Calculated properties

a-InGaZnO$_{4}$ (low density, 4.75 g/cc), O atom (bonded to 1 In and 2 Ga; 3.17 Å from the defect) at interstitial H (charge +1; as a hydroxyl; nearest metals Ga at 2.5 Å, Ga at 2.7 Å, In at 2.8 Å, Ga at 3.3 Å and Ga at 3.9 Å) by r²SCAN (remark: such values missed their lab check; a learned potential made the glass; includes a lasting rearrangement of the glass) => oxygen-17 quadrupolar coupling C_Q 5.64 MHz, electric-field-gradient (EFG) asymmetry η 0.45